At the HISS level, an N vacancy near the heterointerface of Al0.25Ga0.75N grown pseudomorphically on GaN(0001) (1.6 Å into the Al0.25Ga0.75N from interface 2, the N face, (000-1), of GaN against Al0.25Ga0.75N, at a site bonded to 1 Al + 3 Ga) (remark: one site in one model; shallow levels aren't counted) shows a stable defect charge at EF − EV = 0, with EV that of GaN of 3 e and a q (EF at GaN CBM) of -1 e.
According to HSE06, an interstitial H atom near the interface of Al2O3 with GaN(0001) (2.0 Å into the amorphous Al2O3 from interface 2, the N face, (000-1), of GaN against Al2O3, bonded to 1 O at charge +1, bonded to 2 Al at charge -1) (remark: one site in one model; shallow levels aren't counted; its depth differs with its charge) has a stable defect charge at EF − EV = 0, with EV that of GaN of 1 e and a q (EF at GaN CBM) of -1 e.
At the r2SCAN level, a Ga dangling bond (backed by three N) with Si in place of the Ga near the interface of SiO2 on the polar faces of GaN (0.7 Å into the GaN from interface 1, the Ga face, (0001), of GaN against SiO2) (remark: one site in one model; shallow levels aren't counted) shows a stable defect charge at EF − EV = 0, with EV that of GaN of 2 e and a q (EF at GaN CBM) of 0.00 e.
According to r2SCAN, an N vacancy near the interface of Si3N4 on the polar faces of GaN (4.0 Å into the amorphous Si3N4 from interface 2, the N face, (000-1), of GaN against Si3N4, at a site bonded to 3 Si) (remark: one site in one model; shallow levels aren't counted) has a stable defect charge at EF − EV = 0, with EV that of GaN of 3 e and a q (EF at GaN CBM) of 1 e.